Calculated properties

Y2TaNbO8 (space group P1, No. 1), F on the O site (site 3 of 8), 1 in 24 | r²SCAN | calculated largest spacing between adjacent energy levels near the Fermi level: 3.807 eV | calculated energy gap between occupied and unoccupied states: 0.000 eV
indium phosphide (InP) | HSE06 | calculated largest spacing between adjacent energy levels near the Fermi level: 1.383 eV | calculated energy gap between occupied and unoccupied states: 1.383 eV; vs expt.: band gap = 1.34 eV (zincblende, 300 K, direct)
MgY2O4 (space group Imma, No. 74) | HSE06 | calculated largest spacing between adjacent energy levels near the Fermi level: 5.158 eV | calculated energy gap between occupied and unoccupied states: 5.158 eV
RbLaTl2Br6 (space group R3, No. 146), Se on the Br site (2-fold site), 16.7% Se | CAM-B3LYP (remark: doubtful) | calculated largest spacing between adjacent energy levels near the Fermi level: 4.094 eV
monoclinic aluminum niobate, Mn on the Nb site, 1 in 6 | r²SCAN+rVV10 (remark: doubtful) | calculated largest spacing between adjacent energy levels near the Fermi level: 1.350 eV
SiO2 (space group Ama2), P substituting for O (site 3 of 3), 1 in 24 | DD-r²SCANH | calculated largest spacing between adjacent energy levels near the Fermi level: 5.902 eV | calculated energy gap between occupied and unoccupied states: 5.902 eV | total magnetic moment per cell: 1 μB | maximum local spin moment: 0.452 μB; vs expt.: undoped SiO2 (quartz, P3121): band gap = 9.0 eV (approximate)
Cs2LiBiCl6 (space group Fm-3m, No. 225) | HSE06 | calculated largest spacing between adjacent energy levels near the Fermi level: 4.627 eV | calculated energy gap between occupied and unoccupied states: 4.627 eV
Ga4GeSiO10 (space group P-1, No. 2), neutral Ga vacancy (site 1 of 2), 32-atom cell | HSE06 (remark: doubtful: the cell, or its vacuum, may be too small for this result) | calculated largest spacing between adjacent energy levels near the Fermi level: 1.830 eV | calculated energy gap between occupied and unoccupied states: 1.502 eV
MgCdZnS3 (space group Cm, No. 8), neutral Mg vacancy, 36-atom cell | PBEsol (remark: doubtful: the moment doesn't fit the electron count, so bands are partly filled on this k-mesh) | calculated largest spacing between adjacent energy levels near the Fermi level: 1.874 eV | calculated energy gap between occupied and unoccupied states: 0.000 eV
GaNbO4 (space group C2/m), Al substituting for Ga, 1 in 6 | HSE06 (remark: doubtful: the cell isn't fully relaxed) | calculated largest spacing between adjacent energy levels near the Fermi level: 5.224 eV | calculated energy gap between occupied and unoccupied states: 5.224 eV
ZrSnS3Se (space group C2/m) | B3PW91 | calculated largest spacing between adjacent energy levels near the Fermi level: 1.096 eV | calculated energy gap between occupied and unoccupied states: 1.096 eV
lanthanum disilicate (La2Si2O7) (space group P1, No. 1), S on the O site (site 1 of 14), 1 in 28 | HSE06 | calculated largest spacing between adjacent energy levels near the Fermi level: 5.359 eV | calculated energy gap between occupied and unoccupied states: 5.359 eV